DFT results

crystal & space group & case & functional & remark & result & measured \\
\hline
rhombohedral InGa4As2Sb3 & R3m & Se at the Sb position (site 3 of 3), 1 out of 9 & SOGGA11 & - & density of states within about 0.4 eV of the Fermi energy 0.189 states/eV per atom & - \\
trigonal Nb2Se3 & P3m1 & - & HSE06+D3(BJ) & - & density of states within about 0.2 eV of the Fermi energy 0.376 states/eV per atom & - \\
tetragonal MgRh2Zn2 & P4/mbm & (100) surface, 3.4-Å-thick slab & PET-OMat-S (machine-learned potential) & - & γ_surf 1.22 J/m^2 & - \\
Au4Cu & I4/mmm & (101) surface, 11.3 Å film & SOGGA & - & work function 5.00 eV & - \\
tetragonal CaScPt2Al & I-4m2 & (100) surface, 12.5-Å-thick slab & r²SCAN+SOC & - & γ_surf 1.22 J/m^2 & - \\
rhombohedral SrAgIn2 & R-3m & - & PBEsol & without LO-TO splitting & ω_max(Γ) 153 cm^-1 & - \\
w-BN & P63mc & Cl at the N position, 4.17% Cl-doped & HSE06 & doubtful: the cell's symmetry or starting geometry may have kept it from a lower structure & theoretical max. energy gap near EF 4.632 eV; theoretical energy of the lowest unoccupied state relative to the highest occupied state 0.028 eV; total magnetization of the cell 2 μ_B; largest local magnetic moment (spin contribution) 0.203 μ_B & undoped BN (hexagonal, P63/mmc): band gap 5.95 eV \\
tetragonal CaPtSiGe2 & I4mm & La at the Ca position, 20% La-doped & OFR2 & - & density of states within about 0.4 eV of the Fermi energy 0.317 states/eV per atom & - \\
monoclinic V4Pd4AgAu3 & C2 & - & PBEsol & doubtful & mass density 12.56 g/cc; mean NN distance 2.694 Å; unit cell dimension a 9.126 Å; lattice constant b 8.241 Å; unit cell dimension c 4.747 Å; lattice parameter β (conventional cell) 100.4 ° & - \\
Ti3RhPt2 & - & (110) film, about 8 Å thick ({110} on the underlying tetragonal axes), with Au for the outermost Pt & HISS & - & density of states within about 0.2 eV of the Fermi energy 0.699 states/eV per atom & - \\
CaNi4Si2 & P42/mnm & (001) surface, 9.0 Å film & WC & doubtful: it includes the strain energy of another functional's geometry & γ_surf 2.05 J/m^2 & - \\
orthorhombic Rh3Ni & Fmmm & - & PBEsol & doubtful: it relaxed to a cell whose proportions differ from the given one's by over 8% & net magnetic moment μ 0.21 μB per atom & - \\
LaPdAuGe2 & - & (100) film, thickness ≈ 9 Å, indices referred to the ordered cell, Cu substituted for the outermost Au & PBEsol & - & density of states within about 0.2 eV of the Fermi energy 0.683 states/eV per atom & - \\
orthorhombic Ta6W5Al & Immm & (001) surface, 13.6-Å-thick slab & HSE06 & - & theoretical energy gap 0.00 eV & - \\
tetragonal HfRh4Zn2Al & P4/mmm & Cd at the Al position, 1 out of 4 & PET-OMat-S (machine-learned potential) & - & substitutional energy 2.16 eV & - \\
tetragonal Sc5Bi4Te & I4/m & neutral Bi vacancy, 30-atom host supercell, chemical potentials taken from the elemental phases & r²SCAN & - & E_form 3.22 eV & - \\
SrRu2IrGa4 & R-3m & Pt substituting for Ir, 1 in 4 & SCAN+rVV10 & doubtful: it includes the strain energy of another functional's geometry & substitutional energy -0.57 eV & - \\
tetragonal Zr2Cu2GeSiSb2 & P-4m2 & neutral Zr on the Ge site, 32-atom host supercell, chemical potentials taken from the elemental phases & HSE06 & doubtful: it includes the strain energy of another functional's geometry & E_form 2.34 eV & - \\
tetragonal Rb2ZrCl4Br2 & I4/m & - & PBEsol & doubtful & me* 1.81 m_e & - \\
Pu4SO3F4 & I-42m & - & HSE06 & doubtful & theoretical energy gap 2.30 eV & - \\
powellite (CaMoO4) & - & Zn at the Mo position, 1 out of 4 & r²SCAN & - & unit cell dimension a 5.260 Å; unit cell dimension c 11.52 Å; avg. dopant–NN distance (4 neighbors) 1.933 Å; relative change in mean atomic volume 2.055 % & - \\
Fr5RbH2Cl4 & Cm & middle pair & r²SCANh & doubtful: it includes the strain energy of another functional's geometry & pair interaction energy (negative = attractive) -0.068 eV & - \\
triclinic Cu2ZnSiTe2Se2 & P1 & - & r²SCAN & - & theoretical energy gap 0.55 eV & - \\
LaRhPdP2 & P4/nmm & - & TM & doubtful: it includes the strain energy of another functional's geometry & enthalpy of formation -1.14 eV/atom & - \\
hexagonal AlGaO3 & P61 & - & PBEsol & - & enthalpy of formation -2.44 eV/atom & - \\
Sc2S3 & R-3c & (10-10) surface, 3.7 Å film & r²SCAN+rVV10 & - & electron affinity 3.94 eV & - \\
orthorhombic BaSi6 & Cmcm & In at the Si position (site 2 of 3), 1 out of 36 & r²SCAN & - & unit cell dimension a 4.479 Å; lattice constant b 10.50 Å; unit cell dimension c 12.15 Å; avg. dopant–NN distance (4 neighbors) 2.597 Å; relative change in mean atomic volume 1.738 % & - \\
monoclinic K2VBr6 & C2/m & (001) surface, 17.8-Å-thick slab & HSE06 & - & ionization potential (IP) 6.85 eV & - \\
tetragonal IrCo4 & I4/m & (101) surface, 8.9-Å-thick slab & SCAN+rVV10 & - & net magnetic moment μ 1.73 μB per atom & - \\
tetragonal La4Fe2AlGaC2 & I4/mmm & - & vdW-DF-C09 & - & net magnetic moment μ 0.13 μB per atom & - \\
rhombohedral CaMg2V2O8 & R3m & - & LDA & doubtful: it includes the strain energy of another functional's geometry & enthalpy of formation -2.84 eV/atom & - \\
monoclinic TiTa2Te4 & C2/m & (110) surface, 6.9-Å-thick slab & optPBE-vdW & - & net magnetic moment μ 0.16 μB per atom & - \\